Compound & Symmetry & Case & Functional & Intrinsic resistivity at 300 K [uOhm cm] \\
\hline
tetragonal barium gold indium germanide BaAuIn$_2$Ge & I4mm, No. 107 & lattice fixed to that of BaAuAl$_2$Ge & r2SCAN & 17 \\
tetragonal Sc$_3$Pd$_2$Cu intermetallic & P4/mmm, No. 123 & - & r2SCAN & 16 \\
hexagonal lanthanum tantalum silicide LaTaSi$_3$ & P6$_3$/mmc, No. 194 & - & r2SCAN & 48 \\
ZrRuAuZn & I-4m2 & - & PBEsol & 15 \\
LaScAl2 & Fm-3m & - & PBEsol & 28 \\
ScAlB4 & P6/mmm & 2 + 2 superlattice & r2SCAN & 9 \\
Zr4BN3 & Pm-3m & - & r2SCAN & 23 \\
trigonal C$_2$Ge$_2$MoTa$_3$ & P3m1, No. 156 & - & r2SCAN & 34 \\